First-principles data

With r2SCAN, we obtain for the sulvanite-type copper vanadium selenide(111) surface (remark: may be polar) a γ_surf of 0.61 J/m2. With r2SCAN, we obtain for Hf2CSb2 (P-3m1) an incompressibility of 49 GPa. With r2SCAN+rVV10, we obtain for In4GeTe4 (P-3m1) a crystallographic density Dx of 5.62 g/cm3, an energy relative to competing phases of 17 meV per atom, a cohesive energy per atom of 3.11 eV atom⁻¹ and a DOS at the Fermi level of 0.01 per eV per atom. With r2SCAN, we obtain for Cu2Cd5 (Ibam) an enthalpy of formation of 0.05 eV atom⁻¹. With r2SCAN+rVV10, we obtain for Pt2Cu (P-3m1) an enthalpy of formation of -0.12 eV atom⁻¹. Experiment gives Sb2Se3 (orthorhombic, Pnma) a formation enthalpy of -127.6 kJ/mol (298 K). Calculations on antimony selenide (P-3c1) with r2SCAN+D4 yield an enthalpy of formation of -0.26 eV atom⁻¹. Calculations on the K2CdTe2(110) surface (Ibam) with r2SCAN+rVV10 yield a γ_surf of 0.29 J/m2. Calculations on CoB2 (Pnma) with r2SCAN yield a net magnetic moment μ of 0.00 μB/atom. With r2SCAN, we obtain for the TiGe(001) surface (Pnma) a vacuum work function of 4.12 eV. Calculations on BaZn15S16 (Pm) with r2SCANh yield an enthalpy of formation of -1.07 eV atom⁻¹. Calculations on Ca4NiAu7 (Pm) with r2SCAN yield a net magnetic moment μ of 0.00 μB/atom. Calculations on the (100) surface of TaIr7 (P4/mmm) with r2SCAN yield a γ_surf of 3.33 J/m2.